First-principles data

rhombohedral barium titanate, Ca at the Ba position (Ca_{Ba}), 1 out of 9 | SevenNet-0 (machine-learned potential) | energy of substitution 0.23 eV
ordered Cd0.5Hg0.5Te in P3m1, no. 156, Cu at the Cd position (Cu_{Cd}) (site 3 of 3), 1 out of 9 | mBEEF (remark: doubtful: it includes the strain energy of another functional's geometry) | energy of substitution 1.22 eV
scandium oxyfluoride in Pnma, no. 62, S at the O position (S_{O}), 1 out of 16 | MACE-MPA-0+D3(BJ) (machine-learned potential) | energy of substitution 4.91 eV
Pd2Sn in Pnma, Mg substituting for Sn, 1 in 8 | r2SCAN meta-GGA | energy of substitution -0.52 eV